wurtzite AlN (P6_3mc), defect pair of Al-site Ge and Al-site Zn, charge +1, spin 1/2, about C1 symmetry, nucleus: Al with 4 N at 1.87 to 1.90 Å, 1.9 Å from the atom with the most spin, the lower in isotropic coupling's size of 2 such by HSE (remark: the isotropic part lacks core polarization) → isotropic component of the aluminum-27 hyperfine interaction -23.5 MHz, axial part b of the aluminum-27 hyperfine interaction (A∥ = A_iso + 2b) 0.94 MHz
freestanding (101)-oriented tetragonal ZrO2 (P42/nmc) thin film with a thickness of 6 cation layers, indexed on a 3.6 × 3.6 × 5.2 Å cell, with 2 H2O taken up on each face, doped with 2 Al for Zr and 1 O vacancy per 45 Å² cell, dopants in the second cation layer by r2SCAN+rVV10 (remark: not checked against measurements; includes a lasting rearrangement of the host; sensitive to the arrangement of H) → vacuum-level step change ΔΔE_vac (doped minus undoped, dopant side minus opposite side) -0.97 eV
the reaction SiH2I2* → SiH2I* + I* on Si-terminated tetragonal MoSi2(112) precovered with 1.8 C6H6 per nm², 1.65 nm² cell by RPBE//rev-vdW-DF2 → apparent activation energy relative to the gas-phase reactant 0.65 eV
bare Al(111), band of the bend of CH bonded to two C (mixed with the bend of CH bonded to two C and Ru; bend of CH bonded to Al and two C; the 2nd highest in wavenumber of 6 such; one mode per cell) at the reacting site after the step RuCp2 → Ru(C5H5)* + C5H5*, 1.1 nm² cell by rev-vdW-DF2 (remark: such values missed their lab check in r2SCAN+rVV10; the product may have lower forms) → harmonic vibrational frequency 1231 cm⁻¹